{"formula": "O3 adsorbed on Ir(211) precovered with 1.6 (Cp) per nm²", "case": "1.82 nm² cell", "xc": "rev-vdW-DF2", "remark": "includes a transfer of charge that depends on the cell, and is probably overstated; an adsorbed state may be short-lived; only a state on top of the layer, and a chemisorbed one may have been missed; it may split as it lands", "longest O-O bond length in the adsorbate [Å]": 1.32}